Calculations on tetragonal Hf2Zr2Ir2CoNi (No. 115) with PBEsol yield a net spin moment of 0.11 μB/atom.

Calculations on a (001)-oriented slab of manganese disilicide (about 15 Å thick, with Ge for the outermost Si) with r2SCAN yield a net spin moment of 0.50 μB/atom.

With PBEsol, we obtain for the (010) surface of Fe2NiB (Pnma) (9.8 Å film) a net spin moment of 1.14 μB/atom.

With OFR2, we obtain for rhombohedral MnFe (No. 166) a net spin moment of 0.69 μB/atom.

With HISS, we obtain for rhombohedral VMn3Te8 (No. 166) a net spin moment of 0.88 μB/atom.

Calculations on tetragonal CrCo3 (100) (No. 139) (3.5 Å film) with HSE03 yield a net spin moment of 2.54 μB/atom.

Calculations on B1 neptunium antimonide (001) (9.2 Å film) with r2SCAN yield a net spin moment of 2.00 μB/atom.

Calculations on orthorhombic CsUAuSe3 (110) (No. 63) (12.0 Å film) with LDA yield a net spin moment of 0.33 μB/atom.

Calculations on tetragonal MnFe4 (No. 139) with r²SCAN-L yield a net spin moment of 1.97 μB/atom.

Calculations on hexagonal CrPd3Cu3 (0001) (No. 176) (6.6 Å film) with r2SCAN (remark: not the ground state) yield a net spin moment of 0.60 μB/atom.

With PBEsol, we obtain for the (100) surface of KSmPdO3 (C2/m) (6.3 Å film) a net spin moment of 0.83 μB/atom.

Calculations on tetragonal SmCo2Ge2 (No. 139) with r2SCAN yield a net spin moment of 1.15 μB/atom.

With r2SCAN, we obtain for the (010) surface of BaSr2RhO5 (Immm) (5.9 Å film) a net spin moment of 0.11 μB/atom.

Calculations on monoclinic gadolinium pyrosilicate (No. 14) with PBEsol+SOC yield a net spin moment of 1.26 μB/atom.

Calculations on a sheet of VCdI4 (C2/m) (2 layers) with HSE06+D3 yield a net spin moment of 0.50 μB/atom.

With r2SCAN, we obtain for rhombohedral Fe2PtNi (10-10) (No. 166) (4.5 Å film) a net spin moment of 1.85 μB/atom.